MnPtO3 [R3c]; r²SCAN+rVV10, averaged at 300 K; mean hole mass: 6.84 mₑ
Ca2CdP2 [Cmc2_1]; r²SCAN, averaged at 300 K; mean hole mass: 0.51 mₑ